DFT results

crystal, symmetry, system, method, remark, result
Co5Cr, -, "(100)-cut slab, ~7 Å slab cut parallel to the {110} planes of the cubic parent structure", LDA, doubtful, D(E) averaged from about 0.2 eV below to about 0.2 eV above EF 1.462 states/eV per atom; spin polarisation in the vicinity of the Fermi level -39.91 %; largest local magnetic moment (spin contribution) 1.300 μB
FeCo4Ni4, I4/mmm, -, r2SCAN+rVV10, -, D(E) averaged from about 0.2 eV below to about 0.2 eV above EF 0.967 states/eV per atom; spin polarisation in the vicinity of the Fermi level -72.02 %; largest local magnetic moment (spin contribution) 2.997 μB
cubic CeN, Fm-3m, -, optPBE-vdW, -, D(E) averaged from about 0.2 eV below to about 0.2 eV above EF 1.504 states/eV per atom; Fermi velocity averaged over the Fermi surface 1.808 10⁵ m/s
hexagonal NiScMg, P-62m, -, r²SCAN, -, D(E) averaged from about 0.2 eV below to about 0.2 eV above EF 0.866 states/eV per atom
monoclinic SnTaSSe3, Pm, "nanosheet, number of layers: 1", r2SCAN+D3(BJ), -, D(E) averaged from about 0.2 eV below to about 0.2 eV above EF 0.394 states/eV per atom
(100) tetragonal In2Ir2Sr surface, I4/mmm, 6.7 Å thick film, r²SCAN, -, D(E) averaged from about 0.2 eV below to about 0.2 eV above EF 0.414 states/eV per atom
(100) tetragonal PtZr2Si2 surface, P4/mbm, 12.7 Å thick film, r2SCAN+SOC, -, D(E) averaged from about 0.2 eV below to about 0.2 eV above EF 0.450 states/eV per atom
(010) orthorhombic Ga2Co surface, Fddd, 4.3 Å thick film, optPBE-vdW, -, D(E) averaged from about 0.2 eV below to about 0.2 eV above EF 0.718 states/eV per atom
CaYPt2, P4/mmm, "(110) surface, 4.9 Å film", HSE06, -, D(E) averaged from about 0.2 eV below to about 0.2 eV above EF 0.429 states/eV per atom
LiO3, Imm2, "(010) surface, 9.9 Å film", TASK, -, D(E) averaged from about 0.2 eV below to about 0.2 eV above EF 0.197 states/eV per atom
tetragonal MoP, I41md, -, BEEF-vdW, -, D(E) averaged from about 0.2 eV below to about 0.2 eV above EF 0.612 states/eV per atom; Fermi velocity averaged over the Fermi surface 3.911 10⁵ m/s
(100) monoclinic Al9TaTi2 surface, C2/m, 20.5 Å thick film, HSE06, -, D(E) averaged from about 0.2 eV below to about 0.2 eV above EF 0.324 states/eV per atom